First-principles data

DFT (PBEsol) predicts that CsRb2ReO4 (I-4) (-2.4% uniaxial strain along [110]) has a cell volume per atom of 21.7 Å^3/atom.

DFT (r2SCAN) gives UPt<sub>2</sub>Ge<sub>2</sub> (No. 129) a ΔH<sub>f</sub> of -0.72 eV atom⁻¹.

DFT (r2SCAN) gives Hf<sub>3</sub>ZrS<sub>5</sub>Se<sub>3</sub> (No. 156) a theoretical minimum direct energy gap of 1.278 eV.

PET-OMat-S (machine-learned potential) predicts that Pb<sub>3</sub>Zn<sub>2</sub>Te<sub>5</sub> (No. 166) has a cell volume per atom of 30.7 Å^3/atom.

hybrid DFT (HSE06) predicts that ScTa<sub>5</sub> (No. 189) (under 1 GPa) (remark: doubtful: it includes the strain energy of another functional's geometry) has an enthalpy difference with respect to the Cm structure of 79.14 meV per atom.

GW (G0W0@PBE) predicts that perovskite rubidium calcium hydride (+2.4% equibiaxial strain in (001)) has a theoretical E<sub>g</sub> of 5.77 eV.

vdW-DF-cx gives CoPtNi<sub>2</sub>Si<sub>4</sub> (No. 6) a cell volume per atom of 12.8 Å^3/atom.

AM05 gives CsRbCaH<sub>4</sub> (No. 63) an incompressibility of 16 GPa.